Calculated properties

Within MACE-MPA-0 (machine-learned potential), Mg substituting for Ca (site 3 of 3) in Ca5Ga2N4 in P21/c (1 in 20) is found to have a substitution energy E_sub of 0.80 eV.

An In atom occupying a Pt lattice site in fluorite-type PtSn₂ (substitution level 1/8) was studied in DFT (PBEsol) (remark: doubtful), where its substitution energy E_sub equals 2.41 eV.